## PdCuZn4 (C2/m)
DFT (r2SCAN) results
ρ: 8.860 g/cc
mean nearest-neighbor separation: 2.642 Å
unit cell dimension a: 4.560 Å
b lattice parameter: 8.100 Å
unit-cell parameter c: 4.562 Å
interaxial angle β in the conventional cell: 106.3 °

## Pd3SnSe5 (R3, no. 146)
DFT (PBEsol) results
bulk modulus: 75 GPa

## BaSr2ZnTe4 (P2/m)
DFT (r2SCAN) results
remark: doubtful
average ε_∞: 6.967
zero-frequency electronic refractive index (directional average): 2.639

## CaYIr4 (F-43m, no. 216), +3% equibiaxial strain in (001)
HISS results
calculated bandgap energy: 0.00 eV

## CsKRb2Mg4P4 (I4mm, no. 107)
r²SCAN+D3(BJ)-ATM+SOC results
hole effective mass (harmonic mean over directions): 0.834 m0

## K2CuI (Cmcm, no. 63)
DFT (r2SCAN) results
remark: without LO-TO splitting
highest optical phonon frequency at Γ: 212 1/cm

## MgTl2SiSe4 (I-42m)
DFT (PBEsol) results
bulk modulus: 31 GPa

## BeCd2Te3 (P3m1, no. 156)
DFT (PBEsol) results
remark: without LO-TO splitting
highest optical phonon frequency at Γ: 471 1/cm

## YRuIrSi2 (I-4m2, no. 119)
PET-OMat-S (machine-learned potential) results
cell volume per atom: 16.7 Å³/atom

## SrZnGa2Sn (Imm2, no. 44)
SevenNet-l3i5 (machine-learned potential) results
heat of formation: -0.38 eV per atom

## PdNi2Tl (P4/mmm, no. 123)
BLYP results
net magnetization: 0.18 μ_B/atom

## Mg3BN3 (P4/mmm), +1.5% biaxial strain in the (001) plane
vdW-DF-cx results
energy difference ΔE with respect to the unstrained lattice: 3.929 meV/atom
average in-plane stress (σ_xx + σ_yy)/2 (tensile > 0): 3.880 GPa

## Ti3Mo2Si2C7 (R3m, no. 160), (0001) plane strained biaxially by -2.25%, remaining dimensions unchanged
r²SCAN+rVV10 results
energy difference ΔE with respect to the unstrained lattice: 18.07 meV/atom
average in-plane stress (σ_xx + σ_yy)/2 (tensile > 0): -11.03 GPa

## ZrSe3 (P21/m), +2% uniaxial strain along [010], other dimensions held
rVV10 results
energy difference ΔE with respect to the unstrained lattice: 3.504 meV/atom
applied uniaxial stress (σ > 0 for tension): 2.226 GPa

## Pd5Sn (C2/m, no. 12), (010) plane strained biaxially by +3%, remaining dimensions unchanged
PET-OMat-S (machine-learned potential) results
lowest ω_opt(Γ) (< 0 if imaginary): 82.20 1/cm

## LaAgOSe (P4/nmm, no. 129)
HSE03 results
calculated bandgap energy: 1.98 eV